## RuNi (R3̄m)
WC results
density of states within about 0.2 eV of the Fermi level: 1.380 states/eV per atom
mean Fermi velocity: 3.564 10⁵ m/s

## InBSeF₄ (F4̄3m)
PBE results
remark: doubtful
density of states within about 0.2 eV of the Fermi level: 0.107 states/eV per atom

## CoNiGe4 (R-3m), on the lattice of RuNiGe4
LAK results
density of states within about 0.2 eV of the Fermi level: 0.303 states/eV per atom

## RuIr (P6̄m2), -2.4% (0001) biaxial strain
PBE results
density of states within about 0.2 eV of the Fermi level: 0.983 states/eV per atom
mean Fermi velocity: 5.299 10⁵ m/s
mean in-plane stress, positive in tension: -18.50 GPa

## TiCo (R3̄m)
PBEsol results
density of states within about 0.2 eV of the Fermi level: 1.021 states/eV per atom
mean Fermi velocity: 3.747 10⁵ m/s
energy relative to the P-6m2 structure: -52.59 meV/atom

## CrBC (R3̄m)
vdW-DF-cx results
density of states within about 0.2 eV of the Fermi level: 0.663 states/eV per atom

## B2 LiMg, P = 6 GPa
PBE results
density of states within about 0.2 eV of the Fermi level: 0.386 states/eV per atom
mean Fermi velocity: 9.325 10⁵ m/s

## SbB₃N₄ (Pmm2)
LDA results
density of states within about 0.2 eV of the Fermi level: 0.209 states/eV per atom

## HoB2 (P6/mmm), +2% biaxial strain in the (0001) plane
r2SCAN results
remark: doubtful
density of states within about 0.2 eV of the Fermi level: 0.302 states/eV per atom
spin polarisation near the Fermi level: -7.38 %

## RbKRhF₆ (F4̄3m)
PBE results
density of states within about 0.2 eV of the Fermi level: 0.802 states/eV per atom
spin polarisation near the Fermi level: -99.61 %
largest spin moment on one atom: 0.678 μB

## CoNi₂Si₆ (P3̄m1), [11̄00], [0001] shear strain component = +4.5%
PBE results
density of states within about 0.2 eV of the Fermi level: 0.212 states/eV per atom
energy relative to the unstrained cell: 5.449 meV/atom
shear stress: 2.916 GPa

## Mg2PdAg (P4/mmm), +3.6% biaxial strain in the (110) plane
r2SCAN results
density of states within about 0.2 eV of the Fermi level: 0.334 states/eV per atom
mean Fermi velocity: 9.797 10⁵ m/s
energy relative to the unstrained cell: 16.61 meV/atom
mean in-plane stress, positive in tension: 4.176 GPa